DFT results

Formula, Symmetry, System, Method, Remark, Result, measured
CaTaNb2O6, "Amm2, no. 38", -, GGA-PBE, -, volume 12.8 Å³/atom, -
L12 AuCu3, Pm-3m, "+1.6% biaxial strain in the (001) plane, other dimensions held", GGA-PBE, doubtful, mean Fermi velocity 8.341 10⁵ m/s, -
GaAs, -, "[110], [001] shear strain component = +3%", DFT-LDA, -, hole mass (harmonic mean over directions) 0.060 m_e; energy relative to the unstrained cell 3.561 meV/atom; shear stress 1.695 GPa, "unstrained GaAs (zinc blende, F-43m): hole mass = 0.5 m_e"
PdIr, "R-3m, no. 166", (0001) in-plane biaxial strain of +1.2%, GGA-PBE, -, "mean Fermi velocity 3.897 10⁵ m/s; energy relative to the unstrained cell 6.540 meV/atom; mean in-plane stress, positive in tension 5.592 GPa", -
GaAlBN3, "P3m1, no. 156", -, r2SCAN meta-GGA, -, formation energy -0.86 eV/atom, -
NiCo2Ge2, "P3m1, no. 156", -, GGA-PBE, -, volume 13.2 Å³/atom, -
Pd5InAs, "P4/mmm, no. 123", "+2% biaxial strain in (001), no Poisson relaxation", GGA-PBE, -, mean distance to the nearest neighbour 2.654 Å; shortest distance from As to its first shell of neighbours 2.553 Å; longest distance from As to its first shell of neighbours 2.553 Å, -
ordered Si0.5Sn0.5, "P63mc, no. 186", "initial space group P63mc, form 2", GGA-PBEsol, -, density 4.530 g/cm³; mean distance to the nearest neighbour 2.592 Å; lattice constant a 4.233 Å; lattice constant c 13.87 Å; shortest distance from Sn to another atom 2.590 Å, -
Li2MnFeO4, "P2, no. 3", "ε = +1.5% along [010], all other strain components zero", GGA-PBEsol, -, mean distance to the nearest neighbour 1.974 Å; shortest distance from Fe to its first shell of neighbours 1.913 Å, -
MgAg2, Cmcm, -, GGA-PBE, -, volume 18.2 Å³/atom, -
Pb3LaTa3O12, "R3m, no. 160", -, AM05, -, formation energy -2.48 eV/atom, -
SiO2, "P6322, no. 182", (10-10) in-plane biaxial strain of -1.2%, SevenNet-0+D3(BJ) (machine-learned potential), -, "energy relative to the unstrained cell -1.379 meV/atom; mean in-plane stress, positive in tension 0.245 GPa", -